| Formula | Symmetry | Case | Functional | Remark | Calculated direct gap Eg,dir [eV] |
|---|---|---|---|---|---|
| BiCuPCl | No. 160 | at 1 GPa | GGA-PBE | - | 0.879 |
| ZnCl2 | - | sheet, +2% biaxial strain in its plane | HSE06@PBE | - | 5.844 |
| indium gallium aluminum arsenide (InGa2Al3As6) | No. 8 | -0.5% biaxial strain in the (001) plane | HSE06@PBE | - | 1.399 |
| Pb7GeO8 | No. 8 | - | HSE06@PBE | - | 1.985 |
| Sr2HfSnO6 | P4/mmm | - | r²SCAN | - | 3.860 |
| sodium carbide (NaC) | No. 142 | - | PBE0@PBE | - | 5.498 |
| B3P2As | No. 119 | -0.5% uniaxial strain along [100] | HSE06@PBE | - | 1.828 |
| ordered Ge0.25Si0.75 | No. 160 | at 3 GPa | B3PW91 | - | 2.377 |
| Ga7As6Sb | No. 119 | - | DFT-LDA | doubtful: the gap is so narrow that the bands may be crossed or inverted | 0.028 |
| sodium silver lutetium oxide (NaAgLu2O4) | No. 119 | - | HSE06@PBE | - | 4.380 |
| SbPbBiO6 | P312 | - | optB86b-vdW | - | 1.340 |
| hafnium zirconium tin oxide (HfZrSnO6) | No. 156 | - | WC | - | 2.920 |